{"compound": "GaSi2N2", "space_group": "P-3m1", "system": "wavelength: 633, thickness: 10", "method": "PBEsol, for the best-conducting or the mean polarisation", "ħω_p of the lowest plasmon (most conductive polarisation or polarisation average) [eV]": 4.52}
{"compound": "LiN3 (lithium azide)", "space_group": "R-3m", "method": "r2SCAN meta-GGA", "magnetic moment per atom [μB per atom]": 0.1}
{"compound": "Ta3NbC2S4", "space_group": "P3m1", "method": "r2SCAN, from the Fermi surface", "average unscreened plasma frequency [eV]": 4.00}
{"compound": "LuPd2Au", "space_group": "I4/mmm", "method": "r2SCAN meta-GGA", "theoretical density [g/cm³]": 13.93, "cohesive energy E_c [eV atom⁻¹]": 4.85, "DOS at the Fermi level [per eV per atom]": 0.253}
{"compound": "BaNiAsH", "space_group": "P4/nmm", "method": "r2SCAN meta-GGA", "majority-minus-minority spin polarisation of the current [%]": 0.0, "ħω_p (minimum over directions) [eV]": 0.63, "largest principal plasma frequency [eV]": 4.38, "ρλ product [10⁻¹⁶ Ω m²]": 18.9, "ρλ along the best axis [10⁻¹⁶ Ω m²]": 12.8, "resistivity–mean free path product along the least favorable axis [10⁻¹⁶ Ω m²]": 452.7}
{"compound": "WMo3Te6Se2", "space_group": "P-6m2", "method": "HSE06 hybrid DFT", "calculated minimum direct band gap [eV]": 0.76}
{"compound": "antifluorite lithium oxide", "method": "r2SCAN, of the electrons alone, at long wavelengths", "n": 1.654, "birefringence": 0.000, "experimental value": "refractive index = 1.644 (at 589.3 nm, 293 K)"}
{"compound": "Ca2H2Te3", "space_group": "R-3m", "method": "r2SCAN+rVV10", "magnetic moment per atom [μB per atom]": 0.0}
{"compound": "Ca2ZnBr6", "space_group": "Cm", "method": "r2SCAN+rVV10", "average volume per atom [Å³ per atom]": 31}
{"compound": "KSn2Ta3O10", "space_group": "P4/mmm", "method": "r2SCAN meta-GGA", "minimum CB to CB+1 separation ΔE_min around the CBM [eV]": 0.00, "minimum energy spacing between the highest and second-highest valence bands near the band edge [eV]": 0.36, "energy separation between the CBM and the opposite-spin conduction band edge [eV]": 0.00, "energy separation between the VBM and the opposite-spin valence band edge [eV]": 0.00}
{"compound": "CaGaSi", "space_group": "P-6m2", "method": "r2SCAN meta-GGA", "α_sol (flat surface) [%]": 54, "LSPR quality factor −ε′/ε″ (λ = 555 nm)": 0.00, "reflectivity at 555 nm [%]": 27, "T_vis (daylight, 10 nm thick film) [%]": 43, "ΔR between polarizations at 555 nm [points]": 5}
{"compound": "SrBe2N2", "space_group": "I4/mcm", "method": "DD-r2SCANH with spin-orbit coupling", "calculated energy gap [eV]": 3.9}
{"compound": "Ba2AcN2Cl", "space_group": "Cm", "system": "NM calculation", "method": "r2SCAN+rVV10", "formation energy from the elements [eV atom⁻¹]": -1.6}
{"compound": "SnIBr (tin(II) bromide iodide)", "space_group": "Pnma", "method": "r2SCAN meta-GGA", "maximum eigenvalue of the hole effective-mass tensor [mₑ]": 0.94, "energy separation to the next band at the valence band maximum [eV]": 0.00, "minimum CB to CB+1 separation ΔE_min around the CBM [eV]": 0.00, "minimum energy spacing between the highest and second-highest valence bands near the band edge [eV]": 0.00, "r2SCAN mean effective mass m* of the heavier carrier type [mₑ]": 0.87}
{"compound": "NaLi3PdH4", "space_group": "I4mm", "method": "r2SCAN meta-GGA", "average volume per atom [Å³ per atom]": 10}
{"compound": "inverse perovskite Ba3PbO", "method": "PBEsol, fully quasi-harmonic", "fully quasi-harmonic average linear thermal expansivity at 300 K using the PBEsol functional [×10⁻⁶ K⁻¹]": 18.9}
{"compound": "Cu3BeP2", "space_group": "P-4m2", "method": "r2SCAN meta-GGA", "formation energy from the elements [eV atom⁻¹]": -0.1}
{"compound": "AlOI (aluminum oxyiodide)", "space_group": "Pca21", "method": "r2SCAN+rVV10", "average volume per atom [Å³ per atom]": 23}
{"compound": "Tl4OF2", "space_group": "C2/m", "method": "r2SCAN+rVV10", "low-frequency dielectric constant": 42}
{"compound": "Ba3CdIn2", "space_group": "P-3m1", "system": "wavelength: 633, thickness: 10", "method": "PBE, for the best-conducting or the mean polarisation", "ħω_p of the lowest plasmon (most conductive polarisation or polarisation average) [eV]": 8.30}
{"compound": "Cd3IBr5", "space_group": "Cm", "method": "HSE06 with spin-orbit coupling", "proportion of conduction band edge spin polarization along one axis, HSE06 hybrid functional [%]": 51, "CB-edge spin splitting Δ_c from HSE06 [meV]": 0.000, "HSE06+SOC band gap [eV]": 3.52, "uniaxial share of the spin texture around the valence band maximum, calculated with HSE06 [%]": 99, "HSE06 spin-splitting energy ΔE at the VBM [meV]": 7, "HSE06 conduction-band-edge Rashba constant [eV Å]": 0.09}
{"compound": "NaPdIn2", "space_group": "P4/mmm", "method": "r2SCAN+rVV10", "magnetic moment per atom [μB per atom]": 0.0}
{"compound": "CaAl2Si2", "space_group": "P-3m1", "method": "r2SCAN, from the Fermi surface", "average unscreened plasma frequency [eV]": 1.34}
{"compound": "LiZr2RhIn2", "space_group": "P4/mmm", "method": "r2SCAN meta-GGA", "maximum local magnetic moment [Bohr magnetons]": 0.16, "μ_0M_s [T]": 0.06, "absolute value of the spin polarization at E_F [%]": 21, "energy gain of the FM state over the most stable alternative spin configuration [meV per magnetic atom]": 5}
{"compound": "Mg3PdPt2", "space_group": "P4/mmm", "method": "GGA-PBEsol", "electron-phonon resistivity at 300 K along the direction of highest conductivity [μΩ·cm]": 2.21, "ratio of the resistivity along the least conductive direction to that along the most conductive": 1.43, "line resistivity at 8 nm linewidth and 300 K (square cross-section) [μΩ·cm]": 11.6}
{"compound": "CeCo6Ni6B6", "space_group": "R-3m", "method": "r2SCAN meta-GGA", "magnetic moment per atom [μB per atom]": 0.1}
{"compound": "Li2SrGeS4", "space_group": "I-42m", "method": "rev-vdW-DF2", "formation energy from the elements [eV atom⁻¹]": -1.3}
{"compound": "RbAgZn", "space_group": "P4/nmm", "method": "GGA-PBE", "theoretical density [g/cm³]": 4.40, "energy above the lowest-energy combination of other phases [meV/atom]": 70, "cohesive energy E_c [eV atom⁻¹]": 1.43, "DOS at the Fermi level [per eV per atom]": 0.45}
{"compound": "Ca4Bi3Sb", "space_group": "Pm-3m", "system": "wavelength: 550, thickness: 10", "method": "r2SCAN, for the best-conducting or the mean polarisation", "ħω_p of the lowest plasmon (most conductive polarisation or polarisation average) [eV]": 2.17}
{"compound": "beta-platinum dioxide", "space_group": "Pnnm", "system": "temperature: 300, grain: 20", "method": "Boltzmann equation in r2SCAN", "direction-averaged lattice contribution to the thermal conductivity at 300 K from Boltzmann transport theory at the r2SCAN level [W/m-K]": 124.52, "worst-direction phonon thermal conductivity k_ph at 300 K (Boltzmann transport, r2SCAN) [W/m-K]": 88.54, "anisotropy factor κ_lat(max)/κ_lat(min) at T = 300 K from the BTE with the r2SCAN meta-GGA": 2.17, "mean relative spectral width of the phonon modes at 300 K from Boltzmann transport theory at the r²SCAN level [%]": 0.3, "off-diagonal fraction κ_OD/κ_L at 300 K (BTE, r2SCAN) [%]": 0.0, "κ_L (r2SCAN, T = 300 K, grain size 20 nm) [W/m-K]": 17.3}
{"compound": "V-phase Sc2AlSi2", "method": "GGA-PBEsol", "fully quasi-harmonic average linear thermal expansivity at 300 K using the PBEsol functional [×10⁻⁶ K⁻¹]": 11.0, "fraction of the positive thermal expansion canceled by negative-Grüneisen modes at 300 K (PBEsol) [%]": 0.0, "mismatch between the PBEsol mean linear thermal expansion coefficient over 300–1000 K and 8 × 10⁻⁶ K⁻¹ [×10⁻⁶ K⁻¹]": 3.6}
{"compound": "Ag2BrCl", "space_group": "Amm2", "method": "vdW-DF-cx", "calculated energy gap [eV]": 0.5}